According to r²SCAN, a (010) film of Pd3Te2 (about 11 Å thick, with Se for the outermost Te) has a WF of 4.89 eV.
According to DFT-LDA, a tetragonal AlZnBaSi2(100) slab (I-4m2) (slab thickness = 6.7 Å) has an electronic density of states near the Fermi level (within about 0.2 eV) of 0.529 states/eV per atom.
According to r²SCAN, a neutral H interstitial in TiNbMo6 (Amm2) (32-atom cell) has a maximum atomic displacement in the host lattice of 0.073 Å.
At the PET-OMat-S (machine-learned potential) level, substitutional Pt on the Au site (Pt_Au) in tetragonal AuPd2Cr (P4/mmm) (1 out of 8) shows a substitutional energy of -0.21 eV.
At the r²SCAN level, a (010) thin film of SrWO4 (strontium tungsten oxide) (about 12 Å thick, orientation given in the ordered crystal's axes, with selenium in place of the outermost oxygen) shows a conduction band minimum below the vacuum level of 4.49 eV.
At the HSE level, substitutional Te on the Sb site (Te_Sb) (next to 5 In and 1 Sb) in monoclinic In3AsSb2 (C2/m) (1 out of 8) shows an electronic density of states near the Fermi level (within about 0.4 eV) of 0.293 states/eV per atom.
At the GGA-PBEsol level, tetragonal PbGe3Te12 (I4/mmm) shows a volume per atom of 29.7 Å³/atom.
At the v2-sregTM level, tetragonal Ga4Rh5Ta (P4/mmm) shows an electronic density of states near the Fermi level (within about 0.4 eV) of 0.369 states/eV per atom.